PBEsol on r2SCAN geometries run on W2C (P-31m), vacancy-mediated Rh diffusion, substituting for W, as a complex with a vacant W site (remark: not checked against measurements; activation energies built on it missed their lab check) finished: migration barrier Em (∥ [001]) = 3.03 eV, upper bound on the 3D migration barrier = 3.37 eV, highest transition-state energy among the impurity hops, referenced to the ground-state impurity–vacancy complex = 1.98 eV
harmonic transition-state theory on RPBE//rev-vdW-DF2 run on reaction Si2Cl6* → 2 SiCl3* on Si-terminated C54-TiSi2(111) precovered with 8.8 Si per nm², simulation cell of 1.36 nm² in the surface plane (remark: DFT didn't follow the whole path) finished: log10 of the reverse reaction rate per site in s⁻¹ at unit coverages and 300 °C = -9.3, log10 of the reaction probability per incident gas molecule at 300 °C = -22.4
ωB97X-D3(BJ) run on gas-phase reaction Hf(CH3O)(MeCp)2(CH3) + cyclo[OSiH2OSiH2OSiH2] → Hf(OSiH2OSiH2OSiH2CH3)(CH3O)(MeCp)2, second reactant: a molecular model of a siloxane ring of three Si; surface modeled: silica finished: r_Hf–C (broken bond, product geometry) = 6.39 Å, residual Hf···C Mayer bond order in the product after cleavage of that bond = 0.00, length of the newly formed Hf–O bond in the product = 2.01 Å, Mayer bond order between the newly bonded Hf and O atoms in the product = 0.84, length of the newly formed Si–C bond in the product = 1.86 Å, Mayer bond order between the newly bonded Si and C atoms in the product = 1.14
rev-vdW-DF2//r2SCAN+rVV10 run on SiH(NMe2)3 adsorbed on fluorinated bixbyite Y2O3(111), with 3.1 bridging F per nm², coverage 0.52 × 10¹⁴ cm⁻², molecular state (remark: not checked against measurements) finished: adsorption energy E_ads (negative = exothermic) = -1.04 eV
HISS + one-dimensional multiphonon theory with HSE06 coupling run on HfZrO4 (Pc), O self-interstitial, net spin moment: 0 μB for charge +2, 1 μB for charge +1, metastable defect configuration for charge +1 (remark: a lower electronic state was found; one charge is never the lowest (negative U); the carrier changes its orbital on the way; the host also self-traps holes; such values missed their lab check badly, and real capture can be far faster) finished: hole-capture cross section of the +1 charge state at 300 K, direct multiphonon process = 1e-18 cm²
PBE0-D3(BJ)/SMD//B3LYP-D4 run on aq. HO2⁻ oxidation of Ge(SiH3)F2-SiH3 (Ge-Si bond, cluster model for SiGe), reactants plus 3 explicit H2O, etchant conc. 1 M, multistep oxidative route (remark: this method missed its lab check) finished: Gibbs free energy of association of the separated reactants into the reactant complex at 25 °C = 15.6 kJ mol⁻¹, Gibbs free energy of the first intermediate (adduct) relative to the separated reactants at 25 °C = 10.8 kJ mol⁻¹, Gibbs energy of the second transition state relative to the separated reactants (Si-O forms and Ge-O breaks, 25 °C) = 19.7 kJ/mol, ΔG_INT2 vs. infinitely separated reactants, intact bond, 25 °C = 1.9 kJ mol⁻¹, relative free energy of intermediate 3 with respect to the isolated reactants (bond broken and not replaced, at 25 °C) = -36.7 kJ mol⁻¹, Gibbs energy of the fourth transition state relative to the separated reactants (Ge-O forms and O-O breaks, 25 °C) = -2.1 kJ/mol
DFT-PBEsol run on Al- and H-doped o-HfO2 (Pca2₁), Al on 3.12% of cation sites and H on 1.56% of anion sites, fully relaxed, one Hf31AlO63H special quasirandom structure (SQS), single-domain, x_1 along the long axis and x_3 along P, with P referenced to fluorite (remark: not checked against measurements) finished: e33 = -1.48 C m⁻², e31 = -1.65 C m⁻², e32 = -1.46 C m⁻², e15 = -0.27 C m⁻², e24 = 0.68 C m⁻²
DFT-r2SCAN run on an extra Hf atom in amorphous TaN, relaxed from the largest voids, mean over sites (remark: this method missed its lab check; a learned potential made the glass; an estimate, as the glass settled further at some sites; single hops understate the barrier to diffusion) finished: solution energy at the saddle point of the lowest-barrier hop, relative to bulk Hf = 1.54 eV
r2SCAN on HSE06 geometries run on monoclinic ZrO2 (P21/c), C on O's site next to Ti on Zr's site, charge -1, spin 1/2, on the O site with 4 Zr at a mean 2.21 Å, about C1 symmetry, nucleus: O with 3 Zr at 2.10 to 2.23 Å and 1 Ti at 2.42 Å, 2.66 Å from the atom with the most spin (remark: this charge is never the stable one; in a test radical the isotropic part was over 25% off the all-electron value) finished: ¹⁷O Fermi contact term = -16.1 MHz, axial component of the ¹⁷O hyperfine tensor, (A∥ − A_iso)/2 = -4.24 MHz
transition-state theory on r2SCAN+rVV10 run on amorphous GeSe2, one N2 molecule, at one cell's bottleneck, centred 2.4 Å from the nearest atom of the undisturbed glass, closest contact N to Se 2.90 Å (remark: not checked against measurements; a learned potential made the glass; the top is approximate, as no saddle converged; uncertain by an order of magnitude or more; a real film may be far more permeable) finished: common logarithm of that cell's permeation coefficient in mol/(m s Pa) for a dilute gas at 25 °C = -30.6, common logarithm of that cell's permeation coefficient in mol/(m s Pa) for a dilute gas at 200 °C = -24.8, common logarithm of that cell's permeation coefficient in mol/(m s Pa) for a dilute gas at 400 °C = -21.8
PBEsol on r2SCAN+rVV10 geometries run on free-standing ZrO2 slab (parent phase: antipolar orthorhombic Pbca, orientation: (001), cation layers: 6), orientation referred to a 10.1 Å × 5.3 Å × 5.1 Å cell, uncovered faces, each 53 Å² cell containing 2 Gd in place of central-layer Zr plus 1 O vacancy (remark: not checked against measurements; the doped film is only metastable; includes a rearrangement of a face) finished: dopant solution energy (bixbyite Gd2O3 consumed, monoclinic ZrO2 formed) = 0.227 eV per Gd, absolute difference in vacuum-level step between the doped and undoped films = 0.39 eV
ωB97M-V//r2SCAN+rVV10 run on pristine rutile GeO2(110), reaction Ge* + 4 Hhfac(g) → Ge vacancy holding 4 H + Ge(hfac)4(g) at a top Ge atom (originally bonded to 5 O), lateral cell area of 1.43 nm² (remark: r2SCAN+rVV10 missed its lab check on which materials etch; sensitive to the slab's thickness) finished: energy of the overall reaction per atom removed = -1.33 eV
DFT-PBEsol run on otherwise H-saturated Si(111) surface, band of the symmetric Si-H stretch of SiH2 bonded to two Si (one mode per cell) at the reacting site after the step Si2H6(g) → Si2H5* + H* (at two neighbouring top atoms (bare Si and bare Si)), lateral cell size 1.2 nm² (remark: not checked against measurements; the product may have lower forms; rough, from few k-points) finished: IR intensity per cell summed over both in-plane directions = 59 km/mol
DFT-r2SCAN run on amorphous In-Ga-Zn oxide (In:Ga:Zn = 1:3:6), O atom (bonded to 2 Ga and 1 Zn; 2.90 Å from the defect) at an O vacancy holding two H (charge +2; as one H on metal and a hydroxyl; the missing O was bonded to 2 Ga and 1 Zn; nearest metals Ga at 1.8 Å, Ga at 1.9 Å, Zn at 2.6 Å, Zn at 3.2 Å and Ga at 3.4 Å) (remark: such values missed their lab check; a learned potential made the glass) finished: ¹⁷O NMR quadrupolar coupling parameter C_Q = 4.95 MHz, asymmetry ηQ of the quadrupole coupling tensor = 0.62
detailed balance with unit sticking on optB88-vdW//rev-vdW-DF2 run on CH3CH(CH3)OH adsorbed on Si/Ti-terminated Ti5Si3(0001) (remark: the same calculation in rev-vdW-DF2 missed its lab check on binding energies; the program warned about an electronic state) finished: lg(k_des/s⁻¹) at T = 200 °C = 3.8, lg(k_des/s⁻¹) at T = 300 °C = 5.9, lg(k_des/s⁻¹) at T = 400 °C = 7.4
DFT-HSE06 run on Zn replacing Si near the interface of an amorphous SiO2 layer on amorphous InGaZnO4, 0.8 Å from interface 2 in a-SiO2, coordinated by 4 O (remark: one site in one model; a metastable level; includes a wider rearrangement of the stack; involves a charge at which the stack's own anions bond to each other; not converged with the cell's size; this method missed its lab check; includes rebonding) finished: mass-weighted atomic displacement on charge capture or emission, ΔQ (0/-1) = 24.0 amu^½ Å
DD-r2SCAN run on beta-Si3N4 (P63/m), Mg on Si's site next to Si on N's site, on the N site with 3 Si neighbours at a mean 1.73 Å, net spin 1 μB at charge 0 and 0 μB at charge -1, in a metastable form at charge 0 (remark: it has rearranged away from the named sites; such values missed their lab check) finished: emission FWHM at 0 K for electron capture in charge state 0 = 0.52 eV, PL band width W(0 K) for hole capture by the -1 state = 0.53 eV
ωB97X-D3(BJ) run on metathesis reaction GaH(C2H5)2 + AlH3 → GaH2(C2H5) + AlH2(C2H5) in the gas phase finished: r_Ga–H (new bond in product 1) = 1.57 Å, BO_Mayer(Ga–H) of the new bond in product 1 = 0.95, partial atomic charge (Hirshfeld) on Ga in product 1 = 0.42 e, distance between the newly bonded Al and C atoms in the second product = 1.95 Å, Mayer's bond order for the new aluminum-carbon bond in the second-listed product = 1.03, net charge on Al in the second product from Hirshfeld population analysis = 0.51 e
r2SCAN+rVV10 run on hydroxyl-covered β-phase Ga2O3(010), terminal OH 5.8 nm⁻², bridging OH 5.8 nm⁻², etch step *Ga + *OH + HF(g) + NH3(g) → *Ga-F + H2O(g) + NH3(g) (HF turning OH into H2O, with NH3 as the proton's relay), periodic slab with a lateral area of 1.37 nm² finished: equilibrium length of the product's new Ga-F bond = 1.86 Å
r2SCAN on r2SCAN+rVV10 geometries run on aminated monoclinic HfO2(001) with 3.8 × 10¹⁴ cm⁻² bridging NH2 and 3.8 × 10¹⁴ cm⁻² bridging OH, O atom (bonded to H and C; donating an H bond to O) of intact adsorbed HCOOH, coverage = 0.95/nm2 (remark: the surface is metastable, as it has a lower form; at best metastable, as a reacted form is lower) finished: ground-state Bader charge of O = -1.23 e, final-state partial charge on O from Bader analysis, including the charge of the core hole = -0.72 e, screening electrons gained by the adsorbate with the core hole (Bader count, which overstates charge transfer) = 0.20
DD-PBE0 on HSE06 geometries run on θ-Al2O3, O-site F complexed with Al-site Mg, charge -1, spin 1/2, on the O site with 3 Al at a mean 1.83 Å and the Al site with 6 O at a mean 1.93 Å, about C1 symmetry, nucleus: Al with 3 O at 1.77 to 1.80 Å and 1 F at 1.89 Å, with the most spin (remark: this charge is never the stable one; the isotropic part lacks core polarization) finished: ²⁷Al isotropic hyperfine coupling constant = 615 MHz, axial part b of the aluminum-27 hyperfine interaction (A∥ = A_iso + 2b) = 27.6 MHz
r2SCAN ΔSCF run on amorphous Ga-Zn-O with Ga:Zn = 2:1, Ga atom (neighbours O at 1.81, 1.89, 2.10 and 2.14 Å; H at 1.60 Å; nearest metal Ga at 2.96 Å; 1.6 Å from the defect) at interstitial H (charge -1; as H on metal; nearest metals Ga at 1.6 Å, Zn at 1.8 Å, Ga at 2.9 Å, Ga at 3.2 Å and Zn at 3.2 Å) (remark: not checked against measurements; a learned potential made the glass; usually not the lowest form at this charge; without the cell's charged background, about 0.2 eV higher per unit of positive charge) finished: Ga 2p binding energy relative to the average for gallium in the defect-free film = -0.39 eV
DFT-r2SCAN run on HfSi2 (Cmcm), free-standing wire, 0.82 nm across and running along [001],, 12 atoms per unit cell, composition Hf4Si8 (remark: magnetic here, unlike the bulk, perhaps spuriously; functionals differ widely on its moments; another spin state competes) finished: maximum magnetic moment per atomic site = 0.37 Bohr magnetons, minimum local magnetic moment (negative if antiparallel to the largest) = -0.06 Bohr magnetons, summed site magnetic moments Σm_i per 12-atom cell = 0.23 Bohr magnetons
DFT-r2SCAN run on NiAl (Pm-3m), silicon–oxygen pair, where silicon replaces aluminum and oxygen is displaced from the center of a vacant nickel site,, CsCl-type structure, 108-site supercell, pair separation 3.29 Å, lattice-site separation 2.48 Å, no shared host neighbors, O coordinated by 4 Al and 1 Ni (remark: not checked against measurements; may include binding to the vacancy beside O) finished: binding energy Eb (positive values indicate an attractive interaction) = 0.005 eV
r2SCAN molecular dynamics run on α-cristobalite SiO2(101), 2.4 nm⁻² OSiMe3 + 2.4 nm⁻² OH, recoil ejection of Si(CH3)3 from the surface, Si(CH3)3 recoiling as a unit along the outward normal, bound to the surface by 1 Si–O bond, its Si initially 2.25 Å below the uppermost atom, 1.63 nm² supercell at 0 K (remark: not checked against measurements; the threshold for a recoil of one of its atoms alone could be quite different) finished: Eth for recoil ejection = 8.72 eV, recoil-threshold to frozen-atom-removal energy ratio = 1.46
r2SCAN+rVV10 run on a-SiC:H with 42 at.% H (modeled as Si40C44H60), reaction Si-H + CH3OH → Si-OCH3 + H2 of one molecule with one Si-H bond, at one 1.49 Å bond picked as typical, with the attacked Si bonded to 1 H and 3 C, and the leaving H to 1 Si, at the transition state (remark: the glass is a bond-switching model) finished: net charge on the attacked Si by Bader partitioning = 2.81 e, AIM charge on the departing hydrogen atom = -0.54 e, atoms-in-molecules (AIM) net charge of the molecule's oxygen = -1.31 e, AIM charge on the hydrogen atom being transferred = 0.52 e
r2SCAN + T-matrix and Boltzmann transport run on w-AlN, Al-site Pd, charge state -3, free-carrier scattering neglected, defect concentration 1 × 10²⁰ cm⁻³ (remark: this method missed its lab check on dopants that give free carriers; the defect's scattering is probably a little low) finished: lattice thermal conductivity perpendicular to the c axis at 300 K = 88.7 W m⁻¹ K⁻¹, c-axis lattice thermal conductivity κL at 300 K = 98.3 W m⁻¹ K⁻¹
DFT-r2SCAN run on Ir (Fm-3m), Ar hopping between interstitial positions, Ar adjacent to 4 Ir at the highest saddle of the three-dimensional diffusion path, with host Ir shifted out of lattice positions finished: q_Bader(Ar) = -0.13 e, Ar Bader volume = 10.9 Å^3
rev-vdW-DF2 run on the reaction Al(CH3)2F* → Al(CH3)F* + CH3* on Al/Co-terminated CoAl(110) (remark: this method missed its lab check) finished: barrier height from the adsorbed reactant to the transition state = 0.23 eV, TS energy vs. gas-phase reactant = -1.02 eV
PBEsol ΔSCF on r2SCAN+rVV10 geometries run on hydroxyl-terminated wurtzite ZnO(0001) with bridging OH at a surface density of 5.6 nm⁻², Si atom (bonded to 3 H and Si, and to O of the surface) of intact adsorbed Si2H6, coverage = 0.92/nm2 (remark: its lab check passed, but had no case like this; the slab has an unscreened polarization field; the slab's own field lowers the top's lines by roughly 0.2 eV against the substrate's; at best metastable, as a reacted form is lower; a bond of the surface opens) finished: binding energy Eb of the silicon 2p3/2 level with respect to the vacuum level of the surface without adsorbates (calibrated to one measured line) = 104.10 eV
RPBE run on interfacial S in the Mo(110)/Ta-TaN(0001) coincidence interface (Ta-terminated TaN, WC structure type), areal solute density 1/1.05 nm⁻², commensurate 15:14 surface cells, θ = 0.4°, ε(TaN) = 1.4%, -0.7% (remark: not checked against measurements; an idealized interface, with no sites tried inside the TaN) finished: segregation energy at the most stable site, relative to a substitutional site in bulk Mo (negative = favorable segregation) = -0.62 eV
DFT (LDA) run on Sc-substituted polar orthorhombic HfO2 with Sc on 6.25% of cation sites and 1.56% of the O sites vacant to compensate it, uniform switching with polar-spacer interchange, (001) film, ε_biax = -2%, one quasirandom Hf30Sc2O63 cell (remark: not checked against measurements) finished: transition-state energy for polarization switching, relative to the initial polar state = 63.7 meV per formula unit, relative energy of the reversed state (initial state = 0, dopants not redistributed) = 18.6 meV per formula unit, spontaneous polarisation along c, taken as half the switched charge = 57.6 μC cm⁻²